Calculated properties

When AsGa₅NP₃ [#44] is calculated with GFN1-xTB (tight binding), the atomic volume is 21 Å³/atom.
We ran DFT-PBEsol on Al₂BaBi₂O₇ [#155] (-0.75% biaxial strain in the (0001) plane) and found that its atomic volume is 17 Å³/atom.
When HfTi2C3 [P-3m1] is calculated with PET-MAD-S 1.6 (machine-learned potential), the atomic volume is 13 Å³/atom.
When O₅Sc₂Sr₂ [#12] is calculated with MACE-MPA-0 (machine-learned potential), the atomic volume is 15 Å³/atom.
We ran DFT-PBEsol on HgPb₃Se₃Te [#160] and found that its atomic volume is 31 Å³/atom.
We ran DFT-r2SCAN on ordered Ga₀.₂₅Al₀.₇₅N [#166] and found that its atomic volume is 9 Å³/atom.
We ran HSE12 on BiCuSn [#216] (at 4.5 GPa) and found that its atomic volume is 23 Å³/atom.
When P₂ScTaTi₂ [#107] is calculated with r2SCAN+rVV10, the atomic volume is 15 Å³/atom.